r2SCAN predicts that Pu2O2S (plutonium(III) oxysulfide) (space group P-3m1) has a number of electrons in occupied 6d states per Pu atom of 1.3, a barycentre of the filled part of the Pu 6d band referenced to the valence band edge Ev of -4.76 eV, a number of electrons in occupied 5f states per Pu atom of 5.2, a barycentre of the filled part of the Pu 5f band referenced to the valence band edge Ev of -0.94 eV, a number of electrons in occupied 2p states per O atom of 4.7 and a barycentre of the filled part of the O 2p band referenced to the valence band edge Ev of -4.76 eV.